Computed values

Compound	Space group	Case	Functional	Remark	Result
polar orthorhombic (Pca21) HfO2 with Y on 6.25% of the cation sites and compensating vacancies on 1.56% of the O sites	-	clamped to the polar phase's (001) plane at +2% biaxial strain, in its own lowest orientation, one quasi-random Hf30Y2O63 cell	r2SCAN meta-GGA	not checked against measurements	total energy relative to the ferroelectric orthorhombic (Pca2_1) film -15.6 meV per formula unit
WN	Pm-3m	Ar trapped at a vacancy of N, Ar next to 4 W and 8 N, including the vacancy's formation, Ar taken from Ar gas, removed N referred to the pure element	RPBE on rescaled r2SCAN geometries	not checked against measurements	E_sol (no ZPE) 8.51 eV; solution energy E_sol with r²SCAN ZPE 8.56 eV